DFT results

formula & space group & case & functional & remark & E_form [eV] \\
\hline
Au1 In8 Y2 & Cmmm & neutral Au on the Y site, vs. pure elements, 33 atoms/cell & SG4 & doubtful: it includes the strain energy of another functional's geometry & 2.1 \\
Ca3 Ni7 Pt2 & R-3m & neutral Ca monovacancy (16-fold site), vs. pure elements, 36 atoms/cell & PET-OMat-S (machine-learned potential) & - & 2.6 \\
As1 In4 P3 & Pm & neutral In monovacancy (site 8 of 8), vs. pure elements, 32 atoms/cell & PBEsol+D3(BJ) & doubtful: it includes the strain energy of another functional's geometry & 3.9 \\
Ge3 Ta2 Ti3 & P63/mcm & neutral Ti on the Ge site, vs. pure elements, 32 atoms/cell & TM & doubtful: it includes the strain energy of another functional's geometry & 2.5 \\
Cd6 S1 Te5 & C222 & neutral Te monovacancy (site 1 of 3), vs. pure elements, 24 atoms/cell & HSE06 & doubtful: it includes the strain energy of another functional's geometry & 2.7 \\
Rh3PtAl4 & P4/mmm & neutral Pt vacancy, 32-atom cell, from the pure elements & PBEsol & - & 1.7 \\
KGdPdO3 & C2/m & neutral Pd interstitial, 36-atom cell, from the pure elements & PBEsol & - & 2.6 \\
Al3 Ir1 Sc4 & Pmmm & neutral Sc monovacancy (next to 6 Al, 2 Ir and 6 Sc), vs. pure elements, 32 atoms/cell & r2SCAN & - & 1.8 \\
Ir8 Y3 Zr1 & Cm & neutral Y monovacancy (next to 12 Ir, 1 Y and 3 Zr), vs. pure elements, 36 atoms/cell & r2SCAN & - & 3.3 \\
Co4 Ni8 Y1 & C2/m & neutral Ni monovacancy (14-fold site), vs. pure elements, 26 atoms/cell & HSE06 & doubtful: it includes the strain energy of another functional's geometry & 1.5 \\
Ga6P3As2Sb & Pm & neutral F interstitial, 24-atom cell, from the pure elements & PBEsol+D3 & doubtful: it includes the strain energy of another functional's geometry & -1.9 \\
Al1 Bi2 La1 O6 & R3 & neutral O monovacancy (3-fold site), vs. pure elements, 30 atoms/cell & HSE06 & doubtful: it includes the strain energy of another functional's geometry & 3.4 \\